Computed values

With LDA, we obtain for WC-type molybdenum phosphide (+3.6% uniaxial strain along [11-20]) a DOS within ~0.2 eV of EF of 0.446 states/eV per atom and a ⟨vF⟩ of 5.615 10⁵ m/s. Calculations on a two-dimensional (2D) nanosheet of ordered In0.5Ga0.5Se (+3.2% uniaxial strain along a shortest lattice vector) with PBE yield a computed bandgap energy of 1.5 eV. With r²SCAN+D3(BJ), we obtain for lithium hydroxide [P4/nmm] (+2% biaxial strain in the (001) plane) an average electron effective mass of 0.67 mₑ. Calculations on CaMgNCl [I-4m2] with PBE+rVV10L yield an average electron effective mass of 0.23 mₑ.